{"compound": "yttrium aluminum selenide (Y4AlSe3)", "space_group": "Pm-3m", "system": "(100)-oriented surface", "method": "DFT-r2SCAN", "remark": "on the Y2AlSe side of (100), next to Al and Y", "r2SCAN activation energy for dissociation of adsorbed N2 [eV]": 0.81, "r2SCAN dissociative adsorption energy of N2 (adjacent fragments) [eV]": -3.30}
{"compound": "bismuth tungsten oxide (Bi6WO12)", "space_group": "R-3", "method": "the study of doping limits (r2SCAN+rVV10, against HSE06's band edges)", "n-type dopability limit below the conduction-band minimum (CBM) [eV]": 1.10, "p-type Fermi level limit above Ev [eV]": 0.91}
{"compound": "Ti2Ge", "space_group": "P-62m", "system": "(11-21) surface", "method": "the study of adsorption in BEEF-vdW (on RPBE's structures)", "BEEF-vdW error estimate for E_ads(O) [eV]": 0.33}
{"compound": "lithium nickel oxide (LiNi3O4)", "space_group": "P-1", "method": "DFT-r2SCAN", "remark": "the magnetic order is undecided", "site magnetic moment (max.) [μB]": 1.61, "saturation magnetisation μ_0M_s [T]": 0.17, "absolute DOS spin polarization at EF [%]": 100, "E(lowest non-FM order) − E(FM) [meV per magnetic atom]": -63}
{"compound": "gruzdevite (Hg3Cu6Sb4S12)", "method": "DFT-r2SCAN", "density [g/cm3]": 5.66, "decomposition energy (negative if stable) [meV per atom]": 16, "cohesive energy (E_coh) [eV per atom]": 3.11, "observed": "density = 5.88 g/cm³ (gruzdevite, calculated from X-ray cell)"}
{"compound": "Sc4Sb3Se", "space_group": "Cmmm", "system": "(201)-oriented surface", "method": "DFT-r2SCAN", "remark": "on (201), next to Sc", "r2SCAN dissociative adsorption energy of NH3 (adjacent fragments) [eV]": 0.20}
{"compound": "barium tin oxide (BaSn3O4)", "space_group": "R-3m", "method": "DFT-HSE06", "calculated Eg (direct) [eV]": 1.94}
{"compound": "nickel palladium telluride (NiPd2Te2)", "space_group": "Ibam", "system": "(010)-oriented surface", "method": "RPBE", "ΔE_H (RPBE) [eV]": 0.53, "OOH adsorption energy (RPBE) [eV]": 4.574, "E_ads(H) − E_ads(OOH) (RPBE) [eV]": -4.05}
{"compound": "CdAlSbTe", "space_group": "Pmn21", "method": "r2SCAN+rVV10", "ΔEf [eV per atom]": -0.37}
{"compound": "CdSbO3", "space_group": "R3", "method": "a fit to the RPA's screening (on r2SCAN's bands)", "inverse screening length [Å⁻¹]": 1.39}
{"compound": "perovskite InBiO3", "space_group": "Pna21", "method": "r2SCAN+rVV10", "CB to CB+1 separation ΔE at the CBM k-point [eV]": 0.12, "closest approach in energy of the top valence band to the next lower band around the VBM [eV]": 0.00, "hole effective mass in the lightest direction [m₀]": 2.05, "maximum eigenvalue of the hole effective-mass tensor [m₀]": 3.96, "energy separation between the VBM and the opposite-spin valence band edge [eV]": 0.00, "energy separation between the highest and second-highest valence bands at the VBM k-point [eV]": 0.00}
{"compound": "nickel silicide (Ni5Si3)", "space_group": "P63/mcm", "system": "O interstitial (O_i)", "method": "DFT-r2SCAN", "E_bind (single O interstitial) [eV]": 0.53, "change in cell volume induced by one extra oxygen atom [Å^3]": 10.7, "change in total magnetic moment of the cell on adding one O atom [μB]": 0.00}
{"compound": "LiC6O5N2H5", "space_group": "P21/m", "system": "(001)-oriented surface", "method": "band alignment in G0W0 (on r2SCAN's bands)", "E_vac − E_VBM at the G0W0 level [eV]": 8.39, "electron affinity χ of the lowest-energy surface from G_0W_0 [eV]": 2.90}
{"compound": "La3Zn4Ga4 intermetallic", "space_group": "Immm", "system": "(110)-oriented surface", "method": "DFT-r2SCAN", "surface energy per unit area [J m⁻²]": 1.11}
{"compound": "Ba24MoTe15O72", "space_group": "P3m1", "method": "r2SCAN with spin-orbit coupling", "r2SCAN+SOC band gap [eV]": 3.36}
{"compound": "AlTi2N MAX phase", "system": "(20-21)-oriented surface", "method": "DFT-r2SCAN", "surface energy per unit area [J m⁻²]": 2.00}
{"compound": "NaSr5Tl6 intermetallic", "space_group": "Immm", "system": "(123)-oriented surface", "method": "DFT-r2SCAN", "surface energy per unit area [J m⁻²]": 0.55}
{"compound": "A15 IrTi3", "system": "(321)-oriented surface", "method": "r2SCAN+rVV10", "electron work function [eV]": 3.75}
{"compound": "TlNO3-III", "method": "a search for surface states (r2SCAN)", "remark": "may differ on a face or cut of like energy", "calculated band gap narrowing due to unoccupied surface states [eV]": 0.00, "calculated band gap narrowing due to occupied surface states [eV]": 0.06, "calculated total in-gap energy width of surface states [eV]": 0.06}
{"compound": "La2Pd4Zn5 intermetallic", "space_group": "Fmmm", "method": "DFT-r2SCAN", "K0 [GPa]": 99}
{"compound": "tantalum niobium boride (Ta2NbB2)", "space_group": "P4/mbm", "system": "(111)-oriented surface", "method": "DFT-r2SCAN", "surface energy per unit area [J m⁻²]": 3.30}
{"compound": "calcium cadmium oxide (CaCdO2)", "space_group": "R-3m", "method": "DFT-HSE06", "remark": "or more", "minimum vertical separation between the two lowest conduction bands near the CBM (HSE06) [eV]": 3}
{"compound": "NaCu3Sb2", "space_group": "R-3m", "method": "DFT-r2SCAN", "net magnetization [μ_B/atom]": 0.00}
{"compound": "Ga24Zn23CdO24N24", "space_group": "Cm", "method": "DFT-r2SCAN", "cell volume per atom [Å^3/atom]": 11.8}
{"compound": "Mn2FeSn3 intermetallic", "space_group": "Cmmm", "method": "DFT-r2SCAN", "cell volume per atom [Å^3/atom]": 19.3}
{"compound": "calcium tin nitride (CaSnN2)", "space_group": "Pna21", "method": "r2SCAN+rVV10", "ΔEf [eV per atom]": -0.64}
{"compound": "zirconium molybdenum nitride (ZrMoN)", "space_group": "P4/nmm", "system": "(001)-oriented surface", "method": "DFT-r2SCAN", "adsorption energy of intact H2O (r²SCAN) [eV]": -0.66}
{"compound": "Y2Ni3In5 intermetallic", "space_group": "Cmc21", "method": "DFT-r2SCAN", "cell volume per atom [Å^3/atom]": 19.7}
{"compound": "NiAs-type FeSb", "method": "DFT-r2SCAN", "ΔEf [eV per atom]": 0.10, "observed": "formation enthalpy = -10 kJ/mol"}
{"compound": "Gd2C", "space_group": "R-3m", "method": "r2SCAN+rVV10", "sliding barrier ΔE_slide [meV/Å²]": 1.91, "energy barrier for interlayer sliding at the more resistant gap if two exist [meV/Å²]": 1.91}
{"compound": "zinc-blende Sn0.5Ge0.5", "system": "(100)-oriented surface", "method": "DFT-r2SCAN", "remark": "on the Ge side of (100), next to Ge", "r2SCAN dissociative adsorption energy of H2 (adjacent fragments) [eV]": -0.92}
{"compound": "CaMg2Bi2 intermetallic", "space_group": "P-3m1", "system": "neutral Mg vacancy defect (VMg)", "method": "DFT-r2SCAN", "vacancy-induced change in total magnetic moment [μB]": 0.00}